Within HSE06 (partly with r2SCAN force constants) + T-matrix and Boltzmann transport, Mg(Hf) in baddeleyite-type hafnia (charge state -2, free-carrier scattering neglected, defect concentration 1 × 10²⁰ cm⁻³, directionally averaged) (remark: the same calculation in r2SCAN missed its lab check on dopants that give free carriers; the defect's scattering is probably a little low; the host's anharmonic force constants fit less well than usual) is found to have a thermal conductivity (lattice part, 200 K) of 16.2 W/(m·K), a thermal conductivity (lattice part, 400 K) of 8.40 W/(m·K) and a thermal conductivity (lattice part, 600 K) of 5.86 W/(m·K).